Simulation summary

Formula	Space group	Case	Method	Remark	ω_max(Γ) [cm^-1]
CaZrO3	R3c	-	LDA	without LO-TO splitting	782
tetragonal K2GeCl6	I4/m, No. 87	-	PET-MAD-S 1.6 (machine-learned potential)	without LO-TO splitting	309
orthorhombic NbGa	Cmcm, No. 63	(010) biaxial strain, ε = -1.5%	SevenNet-0 (machine-learned potential)	without LO-TO splitting	282
orthorhombic Be2ZnSSe2	Cmc21, No. 36	-	PBEsol	without LO-TO splitting	543